Simulation summary

When Sr2CrNbO6 (Fm-3m, #225) is calculated with r2SCAN+U, the G is 112 GPa, the Young modulus is 278 GPa, the lateral contraction ratio ν is 0.24, the mass per unit volume is 5.63 g/cm3, the bulk modulus is 180 GPa and the universal elastic anisotropy index is 0.06.

We ran r2SCAN+U on TiV3O8 (P1, #1) and found that its G is 61.2 GPa, its Young modulus is 164 GPa, its lateral contraction ratio ν is 0.34, its mass per unit volume is 3.92 g/cm3, its bulk modulus is 167 GPa and its universal elastic anisotropy index is 0.28.

When simple cubic As is calculated with r2SCAN meta-GGA, the G is 51.3 GPa, the Young modulus is 128 GPa, the lateral contraction ratio ν is 0.25, the mass per unit volume is 6.28 g/cm3, the bulk modulus is 86.4 GPa and the universal elastic anisotropy index is 1.1. Measurements on As (R-3m) find a Young's modulus of 75.8 GPa and a bulk modulus of 59 GPa. Measurements on As (grey, trigonal, R-3m) find a density of 5.73 g/cm³ (298 K).

We ran r2SCAN meta-GGA on BaMg2(BO3)2 (P-1) and found that its G is 23.0 GPa, its Young modulus is 62.1 GPa, its lateral contraction ratio ν is 0.35, its mass per unit volume is 3.35 g/cm3, its bulk modulus is 57.1 GPa and its universal elastic anisotropy index is 4.3.

When ordered W0.75Mo0.25Te0.5Se1.5 (P-6m2, #187) is calculated with r2SCAN+rVV10, the G is 35.9 GPa, the Young modulus is 86.5 GPa, the lateral contraction ratio ν is 0.21, the mass per unit volume is 8.73 g/cm3, the bulk modulus is 37.9 GPa and the universal elastic anisotropy index is 3.8.

We ran r2SCAN+U on La2ZnCrO6 (P-1) and found that its G is 58.1 GPa, its Young modulus is 156 GPa, its lateral contraction ratio ν is 0.35, its mass per unit volume is 6.84 g/cm3, its bulk modulus is 169 GPa and its universal elastic anisotropy index is 1.7.

When CeRh3 (Pm-3m, #221) is calculated with r2SCAN meta-GGA, the G is 75.7 GPa, the Young modulus is 200 GPa, the lateral contraction ratio ν is 0.32, the mass per unit volume is 11.4 g/cm3, the bulk modulus is 186 GPa and the universal elastic anisotropy index is 0.09.

We ran r2SCAN meta-GGA on Sc8CN3S3 (R-3m, #166) and found that its G is 94.4 GPa, its Young modulus is 229 GPa, its lateral contraction ratio ν is 0.21, its mass per unit volume is 3.75 g/cm3, its bulk modulus is 132 GPa and its universal elastic anisotropy index is 0.05.

When FeSn2 (C2/m, #12) is calculated with r2SCAN meta-GGA, the G is 24.2 GPa, the Young modulus is 63.7 GPa, the lateral contraction ratio ν is 0.32, the mass per unit volume is 7.61 g/cm3, the bulk modulus is 54.3 GPa and the universal elastic anisotropy index is 0.97.

We ran r2SCAN meta-GGA on ordered ZnGa0.5Al1.5 (C2/m, #12) and found that its G is 22.0 GPa, its Young modulus is 60.8 GPa, its lateral contraction ratio ν is 0.38, its mass per unit volume is 4.96 g/cm3, its bulk modulus is 84.3 GPa and its universal elastic anisotropy index is 0.18.

When Sc2Ga3 (Fdd2) is calculated with r2SCAN meta-GGA, the G is 53.3 GPa, the Young modulus is 133 GPa, the lateral contraction ratio ν is 0.25, the mass per unit volume is 5.43 g/cm3, the bulk modulus is 88.8 GPa and the universal elastic anisotropy index is 0.11.

When Rh5PtAl6 (Cmmm) is calculated with r2SCAN meta-GGA, the G is 93.8 GPa, the Young modulus is 245 GPa, the lateral contraction ratio ν is 0.31, the mass per unit volume is 8.99 g/cm3, the bulk modulus is 211 GPa and the universal elastic anisotropy index is 1.2.

When ordered TiFeIrIn0.5Ga0.5 (P-4m2, #115) is calculated with r2SCAN meta-GGA, the G is 63.9 GPa, the Young modulus is 171 GPa, the lateral contraction ratio ν is 0.34, the mass per unit volume is 11 g/cm3, the bulk modulus is 178 GPa and the universal elastic anisotropy index is 2.2.

When PbBi2Nb2O9 (Cmc2_1, #36) is calculated with r2SCAN meta-GGA, the G is 41.8 GPa, the Young modulus is 104 GPa, the lateral contraction ratio ν is 0.24, the mass per unit volume is 8.04 g/cm3, the bulk modulus is 64.7 GPa and the universal elastic anisotropy index is 1.4.

We ran r2SCAN+rVV10 on KTbGeS4 (P2_1, #4) and found that its G is 17.6 GPa, its Young modulus is 44.1 GPa, its lateral contraction ratio ν is 0.25, its mass per unit volume is 3.80 g/cm3, its bulk modulus is 28.2 GPa and its universal elastic anisotropy index is 1.1.

When CsRb5Bi2 (P3m1) is calculated with r2SCAN+rVV10, the G is 5.2 GPa, the Young modulus is 13.5 GPa, the lateral contraction ratio ν is 0.29, the mass per unit volume is 3.96 g/cm3, the bulk modulus is 10.7 GPa and the universal elastic anisotropy index is 0.81.